DFT results

compound	case	method	remark	adsorption energy for molecular (undissociated) adsorption, negative if favourable [eV]
a-SiO2 (4.1 OH/nm²)	tricarbonyl(2,3-dimethylbutadiene)ruthenium adsorbed on a full inhibitor layer of trimethoxy(propyl)silane (bound by Si(nPr)(OMe)3 + H* → SiC5H13O2* + CH4O; 2.8 per nm²), less one molecule per cell,, 1.45 nm² supercell	ωB97M-V//r2SCAN+rVV10	not checked against measurements; one patch of a glass that a learned potential made; the slab has a lower form	-0.93